Calculated properties

At the DFT-PBE level, Ti_In (site 2 of 3) in ordered In₀.₆Al₀.₄N (#160) (on 1 of 12 sublattice sites) shows a calculated largest E_g near the Fermi energy of 0.312 eV and a calculated E_gap (HOMO-LUMO) of 0.000 eV. When In0.6Al0.4N (alloy, P63mc) is measured, the optical gap is 2.3 eV (film, 298 K, apparent gap, high residual carrier concentration, optical transmittance).